Calculated properties

When the reaction B2H6(g) → BH3* + BH3(g) (dissociative adsorption) at the two atoms of one dimer (bare Ge and bare Ge) on otherwise H-covered Si(001)-2×1, with its top two layers of Ge (in-plane supercell area 2.36 nm²) is calculated with HSE06-D3(BJ)//r2SCAN+rVV10 (remark: not checked against measurements), the adsorption energy prior to reaction, negative for binding is -0.43 eV and the ΔE_rxn from the separated reactants to the separated products is 0.67 eV.
When the ligand transfer F* + HCl → Cl* + HF, which hands Cl to the added Al atom (originally bonded to 5 F) on α-AlF3(01-12) with one added AlF3 unit (1.92 nm² cell) is calculated with RPBE//r2SCAN+rVV10 (remark: not checked against measurements), the pre-reaction adsorption energy, negative for a bound state is -0.35 eV, the ΔE_rxn (separated reactants → separated products) is 0.30 eV, the reaction energy before product desorption, relative to the separated reactants is 0.27 eV and the product desorption energy is 0.03 eV.
We ran HSE06-D3(BJ)//r2SCAN+rVV10 on the reaction O-HfCl3* + H2S → O-HfCl2(SH)* + HCl (co-reactant's ligand exchange; following O-H* + HfCl4 → O-HfCl3* + HCl; the grafted Hf is bonded to one O and one OH of the surface) on hydroxylated α-cristobalite SiO2(101) with 4.9 single silanols per nm² (in-plane supercell area 1.63 nm²) (remark: not checked against measurements) and found that its adsorption energy prior to reaction, negative for binding is -0.53 eV, its ΔE_rxn from the separated reactants to the separated products is 0.59 eV, its E_rxn at the most stable site found (separated products vs. separated reactants) is 0.56 eV, its reaction energy ΔE, separated reactants → adsorbed products (before desorption) is 0.38 eV and its desorption energy of the gaseous product is 0.21 eV.
When the reaction SiHCl3(g) → SiHCl2* + Cl* (dissociative adsorption) at the two atoms of one dimer (bare Si and bare Si) on Si(001)-(2×1):Br surface, apart from the reacting sites (in-plane supercell area 2.36 nm²) is calculated with HSE06-D3(BJ)//r2SCAN+rVV10 with a ωB97M-V cluster correction (remark: not checked against measurements), the adsorption energy prior to reaction, negative for binding is -0.77 eV and the energy of the product relative to the separated reactants is -2.09 eV.